Calculated properties

formula, space group, theory, result
CaMgC4, Cmmm, r2SCAN, density 2.057 g/cm³; mean distance to the nearest neighbour 1.610 Å; mean distance from Mg to its 2 nearest neighbours 2.145 Å; mean distance from Ca to its 2 nearest neighbours 2.526 Å
AlGa3AsN3, "Pm, no. 6", r2SCAN, density 5.347 g/cm³; mean distance to the nearest neighbour 2.008 Å; lattice constant a 5.859 Å; lattice constant b 3.349 Å; lattice constant c 5.899 Å; β of the conventional cell 108.7 °
ordered Al1.5In0.5SbBi, "Fmm2, no. 42", r2SCAN, density 5.537 g/cm³; mean distance to the nearest neighbour 2.720 Å; lattice constant a 8.981 Å; lattice constant b 9.001 Å; lattice constant c 12.72 Å; mean distance from In to its 4 nearest neighbours 2.862 Å
BaPb3Se4, Cmmm, HSE06, density 7.165 g/cm³; mean distance to the nearest neighbour 3.114 Å; lattice constant a 8.905 Å; lattice constant b 12.57 Å; lattice constant c 4.450 Å; mean distance from the Ba site to its 6 nearest neighbours 3.208 Å
Cs3NbSeTe3, R3m, r2SCAN, density 4.157 g/cm³; mean distance to the nearest neighbour 2.902 Å; lattice constant a 13.14 Å; lattice constant c 7.641 Å; mean distance from the Cs site to its 5 nearest neighbours 3.815 Å
K3RbAu2P2, Pm, r2SCAN, density 4.733 g/cm³; mean distance to the nearest neighbour 2.872 Å; lattice constant a 6.146 Å; lattice constant b 6.257 Å; lattice constant c 6.258 Å; β of the conventional cell 106.2 °
ReKCl6, "R-3, no. 148", r2SCAN, density 3.462 g/cm³; mean distance to the nearest neighbour 2.453 Å; lattice constant a 9.344 Å; lattice constant c 8.336 Å; mean distance from the K site to its 12 nearest neighbours 3.508 Å
Mg4RbPAs2, "P4/mmm, no. 123", r2SCAN, density 2.975 g/cm³; mean distance to the nearest neighbour 2.764 Å; lattice constant a 4.407 Å; lattice constant c 10.44 Å; mean distance from the Rb site to its 20 nearest neighbours 4.104 Å